First-principles data

amorphous Ta2O5 with 4.7 OH per nm², bis(2,4-dimethylpentadienyl)ruthenium adsorbed, 1.27 nm² cell, gas at 10 Pa | transition-state theory on rev-vdW-DF2//r2SCAN+rVV10 (remark: not checked against measurements; one patch of a glass that a learned potential made; the slab has a lower form) | log10 of the equilibrium fractional coverage by the intact molecule at 250 °C, ignoring reactions: -4.6